Simulation summary

Calculations on AgCu2In4 (space group R-3m) with PET-OMat-S (machine-learned potential) (remark: without LO-TO splitting) yield a highest zone-center phonon of 169 cm⁻¹.
With rVV10, we obtain for V₄TiSSe₉ (space group P3m1, no. 156) (remark: without LO-TO splitting) a highest zone-center phonon of 360 cm⁻¹.
Calculations on C₆H₃F₅O₃Se (space group P1̄, no. 2) (pressurized to 0.5 GPa) with r²SCAN+D3(BJ) (remark: without LO-TO splitting) yield a highest zone-center phonon of 3398 cm⁻¹.
Calculations on CaPb₃ (space group Pm3̄m, no. 221) ((001) biaxial strain, ε = -1%) with GGA-PBEsol (remark: without LO-TO splitting) yield a highest zone-center phonon of 157 cm⁻¹.
With SevenNet-l3i5 (machine-learned potential), we obtain for TiNb₅Al₂ (space group P4̄m2, no. 115) (remark: without LO-TO splitting) a highest zone-center phonon of 299 cm⁻¹.
Calculations on In₃Al₂N₃As₂ (space group Cm, no. 8) with PET-OMat-S (machine-learned potential) (remark: without LO-TO splitting) yield a highest zone-center phonon of 670 cm⁻¹.
Calculations on B2Al5As4P3 (space group R3m) with PET-OMat-S (machine-learned potential) (remark: without LO-TO splitting) yield a highest zone-center phonon of 697 cm⁻¹.
With PET-MAD-S 1.6 (machine-learned potential), we obtain for AuCd₅Ga₄ (space group R3̄m, no. 166) (remark: without LO-TO splitting) a highest zone-center phonon of 136 cm⁻¹.
With LDA, we obtain for MgNi₂Al (space group P6₃/mmc, no. 194) (remark: without LO-TO splitting) a highest zone-center phonon of 373 cm⁻¹.
Calculations on RuNi2Ga (space group P4/mmm) with LDA (remark: without LO-TO splitting) yield a highest zone-center phonon of 285 cm⁻¹.
Calculations on CoNiAs (space group F4̄3m, no. 216) with MACE-MPA-0 (machine-learned potential) (remark: without LO-TO splitting) yield a highest zone-center phonon of 263 cm⁻¹.
With PET-OMat-S (machine-learned potential), we obtain for NbMoRuIr (space group F-43m) (remark: without LO-TO splitting) a highest zone-center phonon of 171 cm⁻¹.
Calculations on Ca₂ZnSi (space group Fm3̄m, no. 225) with r²SCAN (remark: without LO-TO splitting) yield a highest zone-center phonon of 213 cm⁻¹.
With SevenNet-l3i5 (machine-learned potential), we obtain for PdCoCu₄ (space group Pmmm, no. 47) (remark: without LO-TO splitting) a highest zone-center phonon of 284 cm⁻¹.
With HSE, we obtain for MnCo₂Zn (space group Fm3̄m, no. 225) (remark: doubtful; without LO-TO splitting) a highest zone-center phonon of 249 cm⁻¹.
With PET-OMat-S (machine-learned potential), we obtain for Mg4Pt3Zn (space group P4/mmm) (remark: without LO-TO splitting) a highest zone-center phonon of 315 cm⁻¹.
With HSE, we obtain for BaCa₂Pb (space group Cmcm, no. 63) (remark: without LO-TO splitting) a highest zone-center phonon of 172 cm⁻¹.
With rVV10, we obtain for Mo₂Pt₂Se₅Te₃ (space group P3m1, no. 156) (remark: without LO-TO splitting) a highest zone-center phonon of 233 cm⁻¹.
With SevenNet-l3i5 (machine-learned potential), we obtain for Y₃Zn₂In₃ (space group P6̄2m, no. 189) (remark: without LO-TO splitting) a highest zone-center phonon of 146 cm⁻¹.
Calculations on Ba₂LiO₂F (space group R3̄m, no. 166) with SevenNet-0 (machine-learned potential) (remark: without LO-TO splitting) yield a highest zone-center phonon of 708 cm⁻¹.
With PET-OMAD-S (machine-learned potential), we obtain for Ba₁₀N₄SeS₃ (space group P1, no. 1) (remark: without LO-TO splitting) a highest zone-center phonon of 372 cm⁻¹.
Calculations on TiRu2Ni (space group P4/mmm) with MACE-MPA-0 (machine-learned potential) (remark: without LO-TO splitting) yield a highest zone-center phonon of 205 cm⁻¹.
With HSE, we obtain for BaCa₂Zn₂CdSn (space group R3m, no. 160) (remark: without LO-TO splitting) a highest zone-center phonon of 184 cm⁻¹.
Calculations on TaCu (space group P2₁/m, no. 11) with HSE (remark: without LO-TO splitting) yield a highest zone-center phonon of 245 cm⁻¹.
Calculations on TlMgSbBr₆ (space group P312, no. 149) with PET-OMAD-S (machine-learned potential) (remark: without LO-TO splitting) yield a highest zone-center phonon of 238 cm⁻¹.
Calculations on Sr2Ni3ZnGa4 (space group P-4m2) with PET-OMat-S (machine-learned potential) (remark: without LO-TO splitting) yield a highest zone-center phonon of 208 cm⁻¹.
Calculations on Zn2GaIn (space group Pmma) with MACE-MPA-0 (machine-learned potential) (remark: without LO-TO splitting) yield a highest zone-center phonon of 141 cm⁻¹.
With r²SCAN+D3(BJ), we obtain for C3H6N6O5 (space group P21/c) (at 3 GPa) (remark: without LO-TO splitting) a highest zone-center phonon of 3608 cm⁻¹.
Calculations on C34H20F4O2 (space group P-1) (at 6 GPa) with HSE06+D3(BJ) (remark: without LO-TO splitting) yield a highest zone-center phonon of 3311 cm⁻¹.
Calculations on PtGeO (space group Pca2₁, no. 29) with MACE-MPA-0 (machine-learned potential) (remark: without LO-TO splitting) yield a highest zone-center phonon of 459 cm⁻¹.
With rigid-ion Morse (force field), we obtain for Gd2Ti2O7 (space group C2/m) (remark: without LO-TO splitting) a highest zone-center phonon of 925 cm⁻¹.
With SevenNet-0 (machine-learned potential), we obtain for CsAgCdS2 (space group I-4m2) (remark: without LO-TO splitting) a highest zone-center phonon of 227 cm⁻¹.